DFT results

Calculations on Sr2ZrIrO6 (I4/m) with r²SCAN yield a ⟨μ_spin(Ir)⟩ including induced moments of 0.99 μ_B.
With r2SCAN+rVV10, we obtain for Tl2OsBr2Cl4 (C2/m) a ⟨μ_spin(Os)⟩ including induced moments of 2 μ_B.
With r2SCAN+U, we obtain for Na2Fe(SO4)2·4H2O (P21/c) a ⟨μ_spin(Fe)⟩ including induced moments of 4 μ_B.
Calculations on CoFeTa4O12 (Cmmm) with r2SCAN+U yield a ⟨μ_spin(Co)⟩ including induced moments of 3 μ_B and a ⟨μ_spin(Fe)⟩ including induced moments of 4 μ_B.
With r²SCAN, we obtain for Ag2SnV3S6 (P-62m) (remark: With all its spins parallel, the crystal lies 4.5 meV per spin above this order in r2SCAN, which is far less than in the model. So its spins don't follow the model, and none of these values can be relied on) a ⟨μ_spin(V)⟩ including induced moments of 0.59 μ_B.
Calculations on Ca3Fe2Ge3O12 (Ia-3d) with r2SCAN+U yield a ⟨μ_spin(Fe)⟩ including induced moments of 5 μ_B.
With r²SCAN, we obtain for TlRuTeO6 (P312) a ⟨μ_spin(Ru)⟩ including induced moments of 2.89 μ_B.
Calculations on EuNiGe3 (I4mm) with r2SCAN+U yield a ⟨μ_spin(Eu)⟩ including induced moments of 6.97 μ_B.
Calculations on Ag2HgIrF8 (P2/m) with r²SCAN yield a ⟨μ_spin(Ir)⟩ including induced moments of 1 μ_B.
Calculations on CsIn2CrF6 (Pnnm) with r2SCAN+U yield a ⟨μ_spin(Cr)⟩ including induced moments of 3 μ_B.
Calculations on CoTi2O5 (Cmcm) with r2SCAN+U yield a ⟨μ_spin(Co)⟩ including induced moments of 3 μ_B.
With r²SCAN, we obtain for LaCoN (P42/mmc) (remark: With all its spins parallel, the crystal lies 7.9 meV per spin above this order in r2SCAN, which is far more than in the model. So its spins don't follow the model, and none of these values can be relied on) a ⟨μ_spin(Co)⟩ including induced moments of 1.18 μ_B.
With r²SCAN, we obtain for VCrNiIr (Pmmm) a ⟨μ_spin(V)⟩ including induced moments of 0.76 μ_B and a ⟨μ_spin(Cr)⟩ including induced moments of 2.17 μ_B.
Calculations on CrTa2O6 (P21/c) with r2SCAN+U yield a ⟨μ_spin(Cr)⟩ including induced moments of 4 μ_B.
With r2SCAN+U, we obtain for CaNi3(CO3)4 (R32) a ⟨μ_spin(Ni)⟩ including induced moments of 2 μ_B.
Calculations on BaAg(SeO3)2 (C2/c) with r²SCAN yield a ⟨μ_spin(Ag)⟩ including induced moments of 1 μ_B.